Calculated properties

HSE06 on r2SCAN geometries gives an O atom (bonded to 1 In and 2 Ga; 2.91 Å from the defect) at an O vacancy holding one H (charge +1; as H on metal; the missing O was bonded to 1 In, 2 Ga and 1 Zn; nearest metals Ga at 1.8 Å, In at 2.3 Å, Ga at 2.8 Å, Zn at 2.9 Å and Zn at 3.2 Å) in amorphous multicomponent oxide with In, Ga and Zn cations in a mole ratio of 1:4:1 (remark: such values missed their lab check; a learned potential made the glass) a quadrupole coupling C_Q of ¹⁷O of 6.11 MHz. r2SCAN with semicore states predicts that an In atom (bonded to 5 O at 2.06 to 2.47 Å) in amorphous In-Ga oxide (In:Ga = 2:1) (defect-free, quenched sample 3) (remark: such values missed their lab check, which had only other elements; a learned potential made the glass) has a quadrupole coupling C_Q of ¹¹⁵In of 372 MHz. PBEsol predicts that a free-standing 1.13 nm thick (111) film of Pt (space group Fm-3m) (5 atomic layers, with 7.5 O atoms/nm² adsorbed in an ordered layer on the top face) (remark: this method missed its lab check on elements' work functions) has a work function (mean of the top and bottom faces) of 5.91 eV. LDA + Kubo-Greenwood on PBEsol geometries predicts that amorphous Ni30Al45O25 (melt-quenched, atoms at rest) (remark: the same calculation in r2SCAN missed its lab check on glasses; its elements have begun to separate, so it may depend on the cell's size; a learned potential made the glass) has a residual resistivity of 246 μΩ cm. detailed balance with unit sticking on r2SCAN+rVV10//rev-vdW-DF2 predicts that HfF3/HfSi(210) (Si termination, lattice parameters b < c < a) (remark: the same calculation in rev-vdW-DF2 missed its lab check on binding energies) has a log10 of the desorption rate constant in s⁻¹ (200 °C) of -19.6, a log10 of the desorption rate constant in s⁻¹ (300 °C) of -13.1 and a log10 of the desorption rate constant in s⁻¹ (400 °C) of -8.6. transition-state theory with Eckart tunneling on PBE0-D3(BJ)//ωB97X-D3(BJ) gives the gas-phase protolysis SiF(NH2)3 + NH3 → Si(NH2)4 + HF (remark: the same calculation in ωB97M-V missed its lab check on rates; part of the path wasn't followed, so the barrier may be higher) a log10 of the rate constant in cm³ molecule⁻¹ s⁻¹ (100 °C, high-pressure limit) of -27.2, a log10 of the rate constant in cm³ molecule⁻¹ s⁻¹ (200 °C, high-pressure limit) of -24.5, a log10 of the rate constant in cm³ molecule⁻¹ s⁻¹ (300 °C, high-pressure limit) of -22.7 and a log10 of the rate constant in cm³ molecule⁻¹ s⁻¹ (400 °C, high-pressure limit) of -21.4. r2SCAN+rVV10 gives the band of the antisymmetric Cu-N stretch of N bonded to two C and two Cu (mixed with the skeletal bend at N bonded to two C and two Cu; one mode per cell) at the reacting site after the step SiMe3(NMe2) → SiMe3* + NMe2* on clean (110) surface of copper (cell covering 1.1 square nanometres) (remark: the product may have lower forms) a mean length of the stretching bonds of 1.973 Å, a Cartesian force constant between the bond's two atoms (along the bond) of 5.8 eV/Å² and a share of the named motion in the band of 59 %. r2SCAN on HSE06 geometries predicts that Al on Zr's site next to Ge on Zr's site in monoclinic ZrO2 (space group P21/c) (charge 0, spin 1/2, about C1 symmetry, nucleus: Zr with 7 O at 2.03 to 2.29 Å, 2.21 Å from the atom with the most spin) (remark: a lower, rearranged state exists) has a quadrupole coupling eQVzz/h of ⁹¹Zr of 32.5 MHz and a net spin on the atom (in its Voronoi cell) of -0.009 electrons. r2SCAN gives a Ga atom (bonded to 5 O; 3.21 Å from the defect) at an O vacancy holding two H (charge 0; as two H on metals; the missing O was bonded to 1 In and 2 Ga; nearest metals Ga at 1.8 Å, In at 2.2 Å, Ga at 2.4 Å, Ga at 3.4 Å and Ga at 3.8 Å) in amorphous In-Ga-Zn oxide (In:Ga:Zn = 2:3:1) (remark: not checked against measurements; a learned potential made the glass; with the core hole its sign may differ) an initial-state Ga 1s binding-energy shift (relative to its element's mean in the defect-free film) of 0.57 eV and an initial-state Ga 1s binding-energy shift (relative to the same atom without the defect) of 0.07 eV. r2SCAN predicts that Si-substituted GaSb (F-43m, 1.56% Si occupancy on the Ga site, 2.7×10²⁰ cm⁻³) (ordered doping with neutral centers, lattice parameters constrained to undoped r2SCAN+rVV10 values, excluding spin-orbit coupling) (remark: the same calculation in HSE06 missed its lab check) has a rise of the absorption edge (undoped host with as many electrons in rigid bands) of 0.456 eV, an optical effective mass (undoped host with as many electrons in rigid bands) of 0.153 m_e and a unscreened plasma energy (undoped host with as many electrons in rigid bands) of 1.58 eV. RPBE on rescaled rev-vdW-DF2 geometries predicts that sulfur diffusion from below toward the Ti(0001) surface (1.9 S atoms/nm², from the lowest-energy site at a depth of 2.15–4.3 Å to the lowest-energy site within 2.15 Å below the surface) (remark: not checked against measurements; magnetic, but relaxed without spin) has an overall barrier (without zero-point energy) of 1.68 eV. rev-vdW-DF2 gives CH3OH* → CH2OH* + H* on Ru(0001) already carrying 2.0 × 10¹⁴ CH2CHCHCH2/cm² (1.02 nm² of surface per periodic cell) (remark: this method missed its lab check on clean surfaces' barriers; it binds differently on the clean surface) an energy of the transition state less that on the clean surface, both relative to the gas of 0.25 eV. PBEsol on HSE06 geometries predicts that an O vacancy with added S (charge 0; 0.3 Å into the amorphous Al2O3 from the interface; nearest its centre are S at 0.0 Å, Al at 2.2 Å and Al at 2.4 Å) in a stack of amorphous Al2O3 on amorphous InGaZnO4 (remark: atoms' shifts narrowly missed their lab check; one small model of the interface; includes a wider rearrangement of the stack) has an initial-state Al 2p binding-energy shift caused by the defect (one atom 2.2 Å from the defect's centre) of -0.07 eV, an initial-state Al 2p binding-energy shift caused by the defect (one atom 2.4 Å from the defect's centre) of 0.04 eV, an initial-state In 3d binding-energy shift caused by the defect (one atom 2.5 Å from the defect's centre, the lower in value of 2 sorts there) of 0.02 eV, an initial-state In 3d binding-energy shift caused by the defect (one atom 2.5 Å from the defect's centre, the higher in value of 2 sorts there) of 0.46 eV, an initial-state O 1s binding-energy shift caused by the defect (one atom 2.9 Å from the defect's centre, the 3rd highest in value of 3 sorts there) of -0.37 eV and an initial-state O 1s binding-energy shift caused by the defect (one atom 2.9 Å from the defect's centre, the 2nd highest in value of 3 sorts there) of -0.26 eV. HSE06 on r2SCAN geometries predicts that a Ga atom (bonded to 4 O; 1.56 Å from the defect) at an O vacancy (charge +2; the missing O was bonded to 3 Ga; nearest metals Ga at 1.6 Å, Ga at 2.2 Å, Ga at 2.6 Å, Ga at 3.3 Å and Ga at 3.4 Å) in amorphous Ga-Zn oxide (Ga:Zn = 5:1) (remark: such values missed their lab check; a learned potential made the glass; includes a lasting rearrangement of the glass) has a quadrupole coupling C_Q of ⁷¹Ga of 21.0 MHz. r2SCAN gives 4H-SiC (P63mc) with V on 6.25% of the Si sites (3.0×10²¹ cm⁻³) (periodic array of neutral dopants, site beside 4 C (quasi-cubic), at the undoped r2SCAN lattice, no spin-orbit coupling) (remark: not checked against measurements) a mean energy of the lowest majority-spin V d level in the conduction band (above the valence band edge) of 3.06 eV, a bottom of the lowest majority-spin V d level in the conduction band (above the valence band edge) of 2.43 eV, a top of the lowest majority-spin V d level in the conduction band (above the valence band edge) of 3.55 eV, a filling of the lowest majority-spin V d level in the conduction band of 0.0 % and a share on V of the lowest majority-spin V d level in the conduction band of 61 %. r2SCAN predicts that InGaZnO4 (R3m) containing 1.4×10²¹ cm⁻³ of Sb_Zn defects (11.1% of Zn sites) (host crystal with unmixed Ga and Zn layers at its undoped r2SCAN lattice constants, regularly spaced neutral dopants on sites with mirror symmetry only, without spin-orbit effects) (remark: the same calculation in HSE06 missed its lab check; another form is close in energy, and other methods may prefer it) has a computed change in the band gap (undoped host with as many electrons in jellium) of -0.002 eV, a rise of the absorption edge (undoped host with as many electrons in jellium) of 1.355 eV, an optical effective mass (undoped host with as many electrons in jellium) of 0.465 m_e and a unscreened plasma energy (undoped host with as many electrons in jellium) of 2.01 eV.